First-principles data

According to DFT (LDA), KLaO₂ in R3̄m, rhombohedral (+3.6% biaxial strain in the (10-10) plane) has a lowest zone-center optical phonon frequency (negative if imaginary) of 71.81 1/cm.